Simulation summary

MoCl5 adsorbed on a full inhibitor layer of butylphosphonic acid (bound by BuPO3H2 → PC4H10O3* + ½ H2; 5.7 per nm²) on bare ruthenium(0001) (1.57 nm² cell) was studied in transition-state theory on optB88-vdW//r2SCAN+rVV10 (remark: not checked against measurements; each molecule is taken to wait as the bound ion; the adsorbed precursor is ionized, so this holds only at about one per cell; the reference layer relaxed to a lower form; with estimated vibrations), where its Arrhenius activation energy of molecular desorption at 400 °C equals 1.66 eV, its 250 °C rate constant for desorption as the intact molecule, as log10(k/s⁻¹) equals 0.8, its 400 °C rate constant for desorption as the intact molecule, as log10(k/s⁻¹) equals 4.4 and its 550 °C rate constant for desorption as the intact molecule, as log10(k/s⁻¹) equals 6.6.

TaCl5 adsorbed on a full inhibitor layer of (dimethylamino)trimethylsilane (bound by SiMe3(NMe2) + H* → SiC3H9* + C2H7N; 2.8 per nm²), less one molecule per cell, on amorphous SiO2 film surface with an areal OH density of 4.1/nm² (1.45 nm² cell) was studied in transition-state theory on HSE06-D3(BJ)//r2SCAN+rVV10 (remark: not checked against measurements; one patch of a glass that a learned potential made; the slab has a lower form; with estimated vibrations), where its Arrhenius activation energy of molecular desorption at 400 °C equals 0.93 eV, its 250 °C rate constant for desorption as the intact molecule, as log10(k/s⁻¹) equals 8.5, its 400 °C rate constant for desorption as the intact molecule, as log10(k/s⁻¹) equals 10.6 and its 550 °C rate constant for desorption as the intact molecule, as log10(k/s⁻¹) equals 11.8.

Within transition-state theory on optB88-vdW//r2SCAN+rVV10, (cyclopentadienyl)tris(dimethylamido)hafnium adsorbed on a full inhibitor layer of iodoethane (bound by EtI → C2H4* + I* + ½ H2; 2.7 per nm²) on bare tungsten(110) (1.48 nm² cell) (remark: not checked against measurements; with estimated vibrations) is found to have an Arrhenius activation energy of molecular desorption at 250 °C of 0.80 eV, a 150 °C rate constant for desorption as the intact molecule, as log10(k/s⁻¹) of 9.5, a 250 °C rate constant for desorption as the intact molecule, as log10(k/s⁻¹) of 11.4 and a 350 °C rate constant for desorption as the intact molecule, as log10(k/s⁻¹) of 12.6.

Within transition-state theory on r2SCAN+rVV10, MoF6 adsorbed on a full inhibitor layer of aniline (bound by aniline → C6H6N* + ½ H2; 4.5 per nm²), less one molecule per cell, on bare TiN(100) slab (1.78 nm² cell) (remark: not checked against measurements; it binds more strongly between the inhibitors; the adsorbed precursor is ionized, so this holds only at about one per cell; with estimated vibrations) is found to have an Arrhenius activation energy of molecular desorption at 400 °C of 1.39 eV, a log10 of the prefactor of molecular desorption in s⁻¹ at 400 °C of 15.3, a 250 °C rate constant for desorption as the intact molecule, as log10(k/s⁻¹) of 1.9, a 400 °C rate constant for desorption as the intact molecule, as log10(k/s⁻¹) of 4.9 and a 550 °C rate constant for desorption as the intact molecule, as log10(k/s⁻¹) of 6.8.

MoO2Cl2 adsorbed on a full inhibitor layer of trichloro(propyl)silane (bound by Si(nPr)Cl3 + H* → SiC3H7Cl2* + HCl; 2.7 per nm²), less one molecule per cell, on amorphous Al2O3 film surface with an areal OH density of 7.2/nm² (1.11 nm² cell) was studied in transition-state theory on HSE06-D3(BJ)//r2SCAN+rVV10 (remark: not checked against measurements; one patch of a glass that a learned potential made; the slab has a lower form; with estimated vibrations), where its Arrhenius activation energy of molecular desorption at 400 °C equals 1.28 eV, its 250 °C rate constant for desorption as the intact molecule, as log10(k/s⁻¹) equals 6.0, its 400 °C rate constant for desorption as the intact molecule, as log10(k/s⁻¹) equals 8.7 and its 550 °C rate constant for desorption as the intact molecule, as log10(k/s⁻¹) equals 10.5.

Bis(ethylcyclopentadienyl)ruthenium adsorbed on a full inhibitor layer of acetic acid (bound by AcOH + NH2* → C2H3O2* + NH3; 4.3 per nm²), less one molecule per cell, on a-Si3N4 with 4.3 NH2/nm² and 4.3 NH/nm² (1.16 nm² cell) was studied in transition-state theory on rev-vdW-DF2//r2SCAN+rVV10 (remark: not checked against measurements; one patch of a glass that a learned potential made; the slab has a lower form; with estimated vibrations), where its Arrhenius activation energy of molecular desorption at 250 °C equals 0.69 eV, its 150 °C rate constant for desorption as the intact molecule, as log10(k/s⁻¹) equals 9.9, its 250 °C rate constant for desorption as the intact molecule, as log10(k/s⁻¹) equals 11.5 and its 350 °C rate constant for desorption as the intact molecule, as log10(k/s⁻¹) equals 12.6.

Within transition-state theory on HSE06-D3(BJ)//r2SCAN+rVV10, PCl3 adsorbed on amorphous HfO2 film surface with an areal OH density of 6.7/nm² (1.19 nm² cell) (remark: not checked against measurements; one patch of a glass that a learned potential made) is found to have an Arrhenius activation energy of molecular desorption at 250 °C of 0.85 eV, a 150 °C rate constant for desorption as the intact molecule, as log10(k/s⁻¹) of 6.1, a 250 °C rate constant for desorption as the intact molecule, as log10(k/s⁻¹) of 8.1, a 350 °C rate constant for desorption as the intact molecule, as log10(k/s⁻¹) of 9.4 and a 450 °C rate constant for desorption as the intact molecule, as log10(k/s⁻¹) of 10.3.